Calculated properties

When Ga4SeS3 (#156) (+0.5% biaxial strain in the (0001) plane) is calculated with PET-OMat-S+D3(BJ) (machine-learned potential), the energy relative to the unstrained structure is 0.478 meV atom⁻¹ and the ⟨σ_∥⟩ (tension positive) is 0.679 GPa.
We ran PBE on Sc3InN4 (#15) (remark: doubtful: it includes the strain energy of another functional's geometry) and found that its formation energy is -1.5 eV atom⁻¹.